First-principles data

We ran r²SCAN on the monoclinic La3Pt4Zn7(310) surface (C2/m) and found that its electron work function is 3.63 eV.

We ran r²SCAN on the cubic DyTl(221) surface (Pm-3m) and found that its electron work function is 3.61 eV.

When the (10-11) surface of PrAl2Si2 (P-3m1) is calculated with PBEsol, the electron work function is 3.62 eV.

When the (211) surface of Sc2OsRh (Fm-3m) is calculated with PBEsol, the electron work function is 3.72 eV.

When the tetragonal LaMn2Si2(001) surface (I4/mmm) is calculated with r²SCAN, the electron work function is 2.23 eV.

We ran r²SCAN+rVV10 on the (10-10) surface of Zr6CoAs2 (P-62m) (no spin) and found that its electron work function is 3.87 eV.

We ran r²SCAN on the hexagonal Sc2Ni3Ru(10-10) surface (P6_3/mmc) and found that its electron work function is 3.54 eV.

We ran r²SCAN on the triclinic Fe3Ga4Si(100) surface (P-1) and found that its electron work function is 4.43 eV.

We ran r²SCAN on the hexagonal Ni3GaSn2(10-10) surface (P6/mmm) (ISPIN = 1) and found that its electron work function is 4.51 eV.

We ran r²SCAN on the monoclinic NiPtGe2(001) surface (P2_1/m) (ISPIN = 1) and found that its electron work function is 4.58 eV.

When the tetragonal ScZr4N5(310) surface (I4/m) is calculated with r²SCAN, the electron work function is 2.04 eV.

We ran r²SCAN on the (311) surface of TiNb2 (C2/m) and found that its electron work function is 4.48 eV.

We ran r²SCAN on the (102) surface of ScMnPt2 (Pmmm) and found that its electron work function is 4.12 eV.

We ran r²SCAN+rVV10 on the cubic LiSc2Os(210) surface (Fm-3m) and found that its electron work function is 3.29 eV.

When the (10-1) surface of Sc5S6 (C2/m) is calculated with r²SCAN, the electron work function is 3.19 eV.

We ran r²SCAN on the orthorhombic CaRhAu(011) surface (Imma) and found that its electron work function is 2.98 eV.

When the tetragonal YNiB4(111) surface (I4/mmm) (ISPIN = 1) is calculated with r²SCAN+rVV10, the electron work function is 4.26 eV.

We ran LDA on the tetragonal Zr2Ge(112) surface (I4/mcm) and found that its electron work function is 3.76 eV.

When the (201) surface of Nb2FeB2 (P4/mbm) is calculated with r²SCAN, the electron work function is 4.37 eV.

When the half-Heusler NbCoSb(110) surface (F-43m) is calculated with r²SCAN+rVV10, the electron work function is 4.38 eV.

We ran r²SCAN on the orthorhombic CeRu2B2(111) surface (Fddd) and found that its electron work function is 3.02 eV.

We ran r²SCAN+rVV10 on the (101) surface of ZrCuSn (Pnma) and found that its electron work function is 4.45 eV.

When the tetragonal Lu2Cu2Sn(210) surface (P4/mbm) is calculated with r²SCAN, the electron work function is 4.15 eV.

We ran r²SCAN on the triclinic Ni3Pt2(101) surface (P-1) and found that its electron work function is 4.72 eV.